Compound  Symmetry  Method  me* [mₑ]
CaCu3Pt4O12  Im-3, #204  r2SCAN meta-GGA  1.30
SrMg3TiN4  I4_1/a, #88  r2SCAN meta-GGA  0.91
Li3Mn4PaO12  Im-3, #204  r2SCAN+U  1.00
ZnPdF4  I-4, #82  r2SCAN meta-GGA  2.20
RbTlS5  Cm  r2SCAN+rVV10  1.10
SrPuBr6  R-3  r2SCAN+rVV10  15.00
Pr3Si2S8I  C2/c  r2SCAN meta-GGA  1.70
YCrF5  P2_1/c, #14  r2SCAN+U  4.30
K3Sr2MoO6  C2/m, #12  r2SCAN+U  7.10
RbBa2PaO5  Immm  r2SCAN meta-GGA  1.50
BaIn2TiF8  P2/m, #10  r2SCAN+U  3.80
Ac3Tc2O10  C2/m  r2SCAN meta-GGA  3.00